{"compound": "wurtzite ZnO(10-10) bearing 11.9 F per nm² after fluorination", "system": "C atom (in C5H7O2; bonded to H and 2 C) of reacted acetylacetone (enol) (split into C5H7O2 (on Zn) and H (on O)), adsorbate coverage of 0.75 per nm²", "method": "r²SCAN on r²SCAN+rVV10 geometries", "remark": "the surface is metastable, as it has a lower form; other products may be lower", "C Bader charge (ground state) [e]": 0.04, "atoms-in-molecules (AIM) charge on C with the core vacancy present and its charge counted [e]": -1.27, "increase in the adsorbate's Bader electron population with the core hole (an overestimate of the charge transfer)": 0.18}
{"compound": "the reactant complex of the gas-phase abstraction Ru(MeCp)2 + NH2 → Ru(cyclo[C(CH2)CHCHCHCH])(MeCp) + NH3", "system": "doublet", "method": "ωB97X-D3(BJ)", "interatomic distance R(C-H) for the bond cleaved during the reaction [Å]": 1.10, "MBO(C–H) for the bond broken during the reaction": 0.95, "distance between the N and H atoms that become bonded in the reaction [Å]": 2.63, "Mayer bond order for the nitrogen–hydrogen bond established in the course of the reaction": 0.00}
{"compound": "Hf0.5Zr0.5O2:Ce (Pca2₁, Ce on 6.25% of cation sites)", "system": "Hf15Zr15Ce2O64 SQS (one configuration), (001) film strained biaxially by +3%, collective polarization reversal with role reversal of polar and spacer layers", "method": "DFT (r2SCAN)", "remark": "the same calculation in r2SCAN+rVV10 missed its lab check; real films switch at far lower fields", "intrinsic coercive field from the maximum slope of the switching path, forward [MV/cm]": 23.6, "E_c,int from the path's maximum slope, backward direction [MV/cm]": 36.0}
{"compound": "In-Zn-O in the amorphous phase (In:Zn at. ratio 1:5)", "system": "Zn atom (bonded to 4 O; 2.72 Å from the defect) at an O vacancy holding one H (charge +1; as H on metal; the missing O was bonded to 1 In and 3 Zn; nearest metals Zn at 2.0 Å, Zn at 2.2 Å, In at 2.6 Å, Zn at 2.7 Å and Zn at 3.2 Å)", "method": "DFT (r2SCAN)", "remark": "such values missed their lab check; a learned potential made the glass", "nuclear quadrupole coupling constant C_Q of ⁶⁷Zn [MHz]": 36.7, "EFG tensor asymmetry": 0.53}